Calculated properties

[DFT (PBEsol)] InAgTi in #12, (100)-oriented surface, 7.1 Å thin film: calculated band gap = 0.00 eV
[DFT-LDA] SnGeO₄ in #12, (001)-oriented surface, 7.4 Å thin film: ionization potential = 8.35 eV
[HSE12s] Sn₂CdO₂Br₂, N-on-O substitution in a sheet, x_N = 10%: calculated widest gap near the Fermi level = 2.231 eV, calculated gap between filled and empty levels = 0.908 eV, net spin moment of the cell = 1 μB, largest spin moment on one atom = 0.349 μB
[GW (G₀W₀@HSE06)] Ga₂ZnSe₄ in #227: calculated band gap = 1.60 eV [lab value: Ga2ZnSe4 (phase not stated): band gap 2.2 eV (298 K, approximate; structure uncertain)]
[SevenNet-l3i5+D3(BJ) (machine-learned potential)] KLuO2 in R-3m, neutral Lu vacancy, 28-atom cell, from the pure elements: formation energy = 13.14 eV
[DFT-LDA] SnGaAu₃ in #11, (100)-oriented surface, 10.9 Å thin film: work function = 4.77 eV
[r2SCAN meta-GGA] BiScSr₂O₆ in #14, Ba-on-Sr substitution, 1 of 8 replaced: substitution energy = 0.24 eV
[HISS] Hg2OCl in C2/c, neutral O vacancy, 32-atom cell: calculated widest gap near the Fermi level = 2.549 eV, calculated gap between filled and empty levels = 2.549 eV
[DFT (PBEsol)] IrFeO₄ in #109, Ga-on-Fe substitution, 1 of 4 replaced (remark: doubtful): substitution energy = -0.89 eV
[r2SCAN meta-GGA] MoTi₃Si₄ in #36: formation energy = -0.66 eV per atom
[MACE-MPA-0 (machine-learned potential)] Ru₅Cr in #8, neutral vacancy on the Ru sublattice (site 2 of 5), Cr-rich limit, 36-atom supercell: formation energy = 2.52 eV
[HSE06 hybrid DFT] Ag₂SiSeTe₂ in #8: calculated widest gap near the Fermi level = 1.090 eV, calculated gap between filled and empty levels = 1.090 eV
[DFT (PBEsol)] GaZn₂NO₂ in #36, Cd-on-Ga substitution, 1 of 6 replaced: substitution energy = 3.87 eV
[DFT (PBEsol)] ZnCo₃ in #187, (11-20)-oriented surface, 5.0 Å thin film: net magnetic moment = 1.21 μB per atom
[r2SCAN meta-GGA] monoclinic In₂Ge₂O₇, Y-on-In substitution, 1 of 6 replaced: lattice constant a = 6.756 Å, lattice constant b = 8.816 Å, lattice constant c = 4.915 Å, mean distance from the doped site to its 6 nearest neighbours = 2.313 Å, change in volume per atom = 0.440 %
[WC] InSiCN in #156: calculated band gap = 1.55 eV
[HSE06 hybrid DFT] TiBaF₆ in #166, (11-20)-oriented surface, 11.1 Å thin film: electron affinity = 3.99 eV
[N12] V2IrCoSi2 in Pm, neutral V vacancy (site 1 of 8), 48-atom cell: net spin moment of the cell = 1 μB, largest spin moment on one atom = 0.289 μB
[r2SCAN meta-GGA] KNaZnSe2, (001) film, about 8 Å thick (on the ordered crystal's own axes), with S for the outermost Se: electron affinity = 2.15 eV
[WC] CsRb3Pd2H8 in P-4 (remark: doubtful: it includes the strain energy of another functional's geometry): formation energy = -0.31 eV per atom
[r²SCAN+D3(BJ)-ATM] SnTl₂HgI₄ in #12, Mg-on-Tl substitution, x_Mg = 25% (remark: doubtful: the cells may differ in a second way, such as a distortion that only some of them made, so their differences needn't come from the stated change): net spin moment of the cell = 1 μB, largest spin moment on one atom = 0.338 μB
[DFT (PBEsol)] MoMnP₂ in #194, (11-20)-oriented surface, 4.8 Å thin film: net magnetic moment = 0.60 μB per atom
[DFT (PBEsol)] MoLuO₄Cl in #2, (001)-oriented surface, 13.0 Å thin film: ionization potential = 8.00 eV
[rSCAN] MgCaS₂ in #63, (001)-oriented surface, 10.9 Å thin film (remark: doubtful: it includes the strain energy of another functional's geometry): surface energy = 0.34 J/m²
[HSE06+D3(BJ)] GaIn₇Te₄Se₄ in #6, S-on-Se substitution (site 2 of 4), x_S = 12.5% (remark: doubtful: differences from other cells or methods may come from unequal k-meshes, smearings or other settings): calculated widest gap near the Fermi level = 0.727 eV, calculated gap between filled and empty levels = 0.727 eV
[r2SCAN meta-GGA] Cd₂MgS₂Se in #8: volume = 25.6 Å³ per atom
[r²SCAN+D4] AgAlTeSe in I212121: calculated band gap = 1.61 eV
[DFT (PBEsol)] Mg4Rh5Zn in P4/mmm: density of states within about 0.2 eV of the Fermi level = 0.701 states/eV per atom, shear modulus (Hill average) = 67.34 GPa, Young's modulus (Hill average) = 173.6 GPa, elastic constant C11 = 199.7 GPa, elastic constant C12 = 110.0 GPa, elastic constant C13 = 105.8 GPa
[r2SCAN meta-GGA] Rh7Pt2 in P-31m, (0001) surface, 6.6 Å film: surface energy = 2.38 J/m²
[HSE06 hybrid DFT] Pb₄SSe₂Te in #123, (110)-oriented surface, 6.2 Å thin film: electron affinity = 2.98 eV
[HSE06 hybrid DFT] zinc-blende CdSe, Zr-on-Cd substitution, 1 of 16 replaced (remark: doubtful: the moment doesn't fit the electron count, so bands are partly filled on this k-mesh): calculated widest gap near the Fermi level = 1.643 eV, calculated gap between filled and empty levels = 0.000 eV, net spin moment of the cell = 1.75 μB, largest spin moment on one atom = 1.066 μB [lab value: undoped CdSe (zincblende, F-43m): band gap 1.7 eV (300 K)]
[DFT (PBEsol)] cubic SnNb₃, Sb-on-Sn substitution, 1 of 8 replaced: density of states within about 0.4 eV of the Fermi level = 1.120 states/eV per atom